Computed values

the aqueous [GaI2(H2O)4]⁺ ion (octahedral, S = 0) was studied in B3LYP-D4/C-PCM with no outer waters, where its gallium–iodine bond length equals 2.657 Å, its shortest Ga–O(water) distance equals 2.093 Å and its length of the longest gallium–water bond equals 2.104 Å.